DFT results

| Formula | Symmetry | System | Theory | Remark | Result |
|---|---|---|---|---|---|
| copper (Cu) | #225 | cleavage fracture on a (111) plane decorated with Mo_Cu substitutional defects, 4.52 Mo per nm² or 1 per 4 primitive cells of the plane, neutral cell, cut between atomic planes 2.06 Å apart | RPBE on rescaled r2SCAN geometries | not checked against measurements | relaxed cleavage energy (sum over both faces) 2.43 J/m2 |
| CNH$_{2}$* dissociation into CNH* and H* on the Si-terminated C49-TiSi$_{2}$(021) surface (a < c < b) | - | - | rev-vdW-DF2 | this method missed its lab check | reaction barrier measured from the adsorbed reactant 1.04 eV |